Simulation summary

According to HSE06 hybrid DFT, Cl on O's site next to Cl on O's site in α-Al2O3 (R-3c) (charge +1, spin 1/2, about C1 symmetry, nucleus: Al with 6 O at 1.93 to 2.01 Å, 2.63 Å from the atom with the most spin) (remark: this charge is never the stable one; the isotropic part lacks core polarization) has an isotropic ²⁷Al hyperfine coupling a of 240 MHz and an axial ²⁷Al hyperfine coupling b (A∥ = a + 2b) of 15.9 MHz.
According to PBEsol on HSE06 geometries, an Y–Mg defect pair (Y_Al–Mg_Al) in wurtzite AlN (P6_3mc) (charge +1, spin 1, about C1 symmetry, nucleus: Al with 4 N at 1.86 to 1.94 Å, 4.69 Å from the atom with the most spin) (remark: the isotropic part lacks core polarization) has an isotropic ²⁷Al hyperfine coupling a of -8.18 MHz and an axial ²⁷Al hyperfine coupling b (A∥ = a + 2b) of 0.73 MHz.